Calculated properties

| Formula | Theory | dTS(ad–Mo), shortest, lowest-barrier hop [Å] | Δz from the clean surface's topmost atom, at the saddle point of the hop with the lowest activation energy [Å] | q_Bader at the saddle point of the easiest hop [e] | Adatom spin moment magnitude (Hirshfeld) at the lowest-barrier hopping saddle point [Bohr magnetons] |
|---|---|---|---|---|---|
| a single B adatom on Mo(110) | r2SCAN+rVV10 | 2.05 | 1.41 | -0.58 | 0.00 |